DFT results

Task: estimate the r²SCAN+rVV10 result for the (0001) surface of Al2TiS4 (P-3m1).
Answer: surface energy 0.1 J/m2

Q: What does r2SCAN meta-GGA give for a (1 0 0)-oriented surface of ThTcCoSi$_{2}$ (Cccm, no. 66)?
A: The surface energy is 1.7 J/m2.